Formula  Case  Functional  Remark  Result
Ru(0001) under a methylated silica monolayer that faces it with 4 methyl groups per Si8O12 cell  representing a low-k dielectric  r2SCAN+rVV10  not checked against measurements; an idealized interface  work of adhesion, W_ad 0.221 J m⁻²
the bcc Mo(110) / Zr-terminated CrB-type ZrSi(010) junction  listed from the bottom up, matched at 12:6 surface cells, strained by up to 1.7%, close-packed rows parallel  PBEsol  the same calculation in r2SCAN missed its lab check; an idealized interface  W_ad (ZrSi on Mo) 3.55 J m⁻²
the coincidence interface of Ir(111) with N-terminated TiN(111)  matched at 16:13 surface cells, rotated by 13.9°, TiN strained by 0.8% and 0.8%  PBEsol  the same calculation in r2SCAN missed its lab check; an idealized interface  work of adhesion, W_ad 2.22 J m⁻²; interfacial work of separation, each face keeping its own interfacial atoms 2.96 J m⁻²
fcc Cu(001) / Al-terminated CsCl-type RuAl(001) junction  layers listed bottom to top, 13:10 commensurate supercell, up to 1.7% strain, close-packed directions misaligned by 15° between successive crystals  PBEsol  the same calculation in r2SCAN missed its lab check; an idealized interface  W_ad (RuAl on Cu) 2.51 J m⁻²
the hcp Os(0001) / hcp Ru(0001) junction  listed from the bottom up, strained by up to 0.6%, close-packed rows parallel  RPBE  the same calculation in r2SCAN missed its lab check; an idealized interface  work of adhesion between lower Os and upper Ru 5.31 J m⁻²
hcp Ru(0001) / Ta-terminated rocksalt TaN(111) (15 atomic planes) / hcp Ru(0001)  layers named in order from the bottom, domain matching 4:3:4 in surface cells, strain within 0.3%, close-packed rows offset in azimuth by 30° then 30° relative to the preceding layer  RPBE  the same calculation in r2SCAN missed its lab check; an idealized interface; a lower structure may exist  interfacial adhesion energy of the top Ru on TaN 5.06 J m⁻²
the fcc Cu(111) / fcc Ir(111) junction  the lowest in energy of 3 small samples, listed from the bottom up, matched at 13:12 surface cells, strained by up to 1.7%, each crystal's close-packed rows turned from the last one's by 16°, with about 25% of the atoms exchanged at random between the two interfacial planes  RPBE  the same calculation in r2SCAN missed its lab check; the mixing is imposed, and needn't be stable  W_ad (Ir on Cu, demixing energy included) 2.40 J m⁻²
N-terminated rock-salt TiN(111) / L12 Al3Sc(111) junction  layers bottom-up, 4:1 surface cells, max. strain 1.8%, close-packed directions parallel  PBEsol  the same calculation in r2SCAN missed its lab check; an idealized interface  work of adhesion of Al₃Sc on TiN 5.06 J m⁻²
fcc Cu(111)/FeB-type HfSi(010) interface  layers listed bottom to top, 12:2 commensurate supercell, up to 2.3% strain, close-packed directions misaligned by 1° between successive crystals  PBEsol  the same calculation in r2SCAN missed its lab check; an idealized interface  W_ad (HfSi on Cu) 2.86 J m⁻²
bcc Mo(110) / D022 Al3Nb(112) junction  layers bottom-up, 12:3 surface cells, max. strain 0.7%, close-packed directions parallel  RPBE  the same calculation in r2SCAN missed its lab check; an idealized interface  W_ad (Al₃Nb on Mo) 3.59 J m⁻²
bcc Mo(110) / 1 atomic plane of bcc Ta(110) / bcc Mo(110) junction  stacking listed from the bottom, up to 3.1% strain, close-packed rows aligned  RPBE  the same calculation in r2SCAN missed its lab check; an idealized interface  thermodynamic work of adhesion, Ta/upper Mo interface 5.32 J m⁻²
W-terminated WC-type WC(0001) / fcc Ir(111) junction  layers listed bottom to top, 12:13 commensurate supercell, up to 1.5% strain, close-packed directions misaligned by 16° between successive crystals  RPBE  the same calculation in r2SCAN missed its lab check; an idealized interface  work of adhesion between WC (bottom) and Ir (top) 5.08 J m⁻²